Calculated properties

Ru (0001), bare, tetrakis(dimethylamido)hafnium adsorbed on a full inhibitor layer of butanal (bound by butanal → C4H7O* + ½ H2; 3.8 per nm²), less one molecule per cell,, surface cell area 1.57 nm²
functional: r2SCAN+rVV10
nearest-neighbor distance from the molecule's N to surface Ru: 2.27 Å
d(Hf_mol···O_inh), shortest: 2.26 Å
Δz of the precursor's Hf from the undisturbed layer's top heavy atom, positive above it: -0.4 Å
total Bader charge of the adsorbed molecule: 0.20 e